First-principles data

Within r²SCAN, for the best-conducting or the mean polarisation, trigonal Y₂GaSiI₂ (P3m1) is found to have a ħω at interband Im ε = 1 (best-conducting or mean polarization) of 0.49 eV. Within a model fitted to full electron-phonon transport (PBEsol, on bands fitted to HSE06's, with spin-orbit coupling), Be5Te4S (I-4) (carriers: holes) is found to have a highest direction-averaged hole power factor (PF), modeled by a fit to full matrix elements of 16 μW/(cm K²). Within Boltzmann equation in r²SCAN, tetragonal LiBe₂GaTe₄ (I4̄2m) (temperature: 300) is found to have a mean phonon thermal conductivity at 300 K calculated with the r2SCAN functional of 13.7 W/(m K), a κ_lat along the lowest-conductivity axis (T = 300 K, BTE, r²SCAN) of 13.42 W/(m K), a ratio of κ_L in the most conductive direction to that in the least conductive at 300 K (Boltzmann transport, r²SCAN) of 1.07, a mean relative phonon linewidth at 300 K (BTE, r2SCAN) of 0.80 % and a relative coherence contribution to the lattice thermal conductivity at 300 K (BTE, r2SCAN) of 0.49 %. tetragonal Mg₇NiO₈ (P4/nmm) was studied in r²SCAN+U, where its magnetization M equals 0.00 μB/atom.